First-principles data

formula & system & theory & electron affinity [eV] \\
\hline
hafnium nitride bromide & sheet, +2% biaxial strain in its plane & DFT (PBE) & 4.23 \\